* Mo2S3 (P21/m): B3LYP spin moment at the Mo site 0.00 μ_B
* F5Mo (C2/m): rVV10 spin moment at the Mo site 0.46 μ_B
* Ge3Mo5 (P63/mcm): r2SCANh spin moment at the Mo site 0.48 μ_B
* red bronze KMo3O9 (C2/m): HSEsol spin moment at the Mo site 0.00 μ_B
* I2Mo (Cmce): DFT-HSE06 (remark: it relaxed far from the starting structure) spin moment at the Mo site 0.00 μ_B
* GaMo4S8 (F-43m): HSEsol spin moment at the Mo site 0.17 μ_B
* Mo2N (I41/amd): BLYP spin moment at the Mo site 0.00 μ_B
* Ir3Ge7-type Mo3Sb7: SCAN spin moment at the Mo site 0.00 μ_B